Simulation summary

In14O15 in Cm, temperature: 300 by Boltzmann equation in r2SCAN -> ⟨Γ/ω⟩ (phonon BTE, r2SCAN, 300 K) 8.51 %
Mg3VS4 in R-3m, temperature: 300 by Boltzmann equation in r2SCAN+rVV10 -> ⟨Γ/ω⟩ (phonon BTE, r2SCAN, 300 K) 1.00 %, Wigner coherence term as a fraction of the total lattice thermal conductivity at 300 K (r2SCAN, Boltzmann transport) 4.00 %